reactant complex of the gas-phase abstraction Ir(cod)Cp + H → Ir(cyclo[CH2CH2CHCHCH2CHCHCH])Cp + H2, doublet; cod: 1,5-cyclooctadiene by PBE0-D3(BJ)//ωB97X-D3(BJ) (remark: not checked against measurements) => enthalpy at 298 K relative to the separated reactants -50.4 kJ/mol
product complex (PC) for the ligand exchange InF₃(g) + SiH(CH₃)₃(g) → InHF₂(g) + SiF(CH₃)₃(g), calculated as a singlet by r²SCAN-D4//ωB97X-D3(BJ) (remark: not checked against measurements) => enthalpy at 298 K relative to the separated reactants -209.2 kJ/mol
post-reaction adduct of Cu(acetylacetonate)2 + SiH₂I₂ → Cu(acetylacetonate)I + SiH₂IOC(CH₃)(CHC(CH₃)(O)) in the gas phase, doublet; acac: acetylacetonate by ωB97M-V//ωB97X-D3(BJ) (remark: not checked against measurements) => enthalpy at 298 K relative to the separated reactants -77.3 kJ/mol
the reactant complex of the gas-phase oxidative addition Rh(Me-amd)(CO)2 + N2H4 → Rh(Me-amd)(NH2)2(CO)2, singlet; Me-amd: N,N'-dimethylacetamidinate by r²SCAN-D4//ωB97X-D3(BJ) (remark: not checked against measurements) => enthalpy at 298 K relative to the separated reactants -25.6 kJ/mol